{"compound": "low-density a-InGaZnO4 model with ρ = 5.53 g·cm⁻³", "system": "Ga atom (bonded to 4 O; 3.60 Å from the defect) at an O vacancy holding one H (charge +1; as H on metal; the missing O was bonded to 1 In, 1 Ga and 2 Zn; nearest metals Ga at 1.9 Å, Zn at 2.0 Å, In at 2.3 Å, Zn at 2.6 Å and Ga at 3.5 Å)", "method": "r2SCAN", "remark": "not checked against measurements; a learned potential made the glass; without the cell's charged background, about 0.2 eV higher per unit of positive charge; with the core hole its sign may differ", "initial-state Ga 1s core-level binding energy shift relative to the Ga average in the defect-free film [eV]": 0.07, "initial-state Ga 1s core-level shift (CLS) from the same atom's binding energy in the pristine structure [eV]": 0.10}
{"compound": "amorphous Ga2O3 (a-Ga2O3)", "system": "Ga atom (bonded to 5 O; 2.99 Å from the defect) at interstitial H (charge -1; as a hydroxyl; nearest metals Ga at 2.2 Å, Ga at 2.7 Å, Ga at 3.0 Å, Ga at 3.2 Å and Ga at 3.3 Å)", "method": "r2SCAN", "remark": "not checked against measurements; a learned potential made the glass; metals trap two of the electrons, and in HSE06 such forms are almost never as stable as charge +1; includes a lasting rearrangement of the glass; without the cell's charged background, about 0.2 eV higher per unit of positive charge; with the core hole its sign may differ", "initial-state Ga 1s core-level binding energy shift relative to the Ga average in the defect-free film [eV]": -0.42, "initial-state Ga 1s core-level shift (CLS) from the same atom's binding energy in the pristine structure [eV]": -0.53}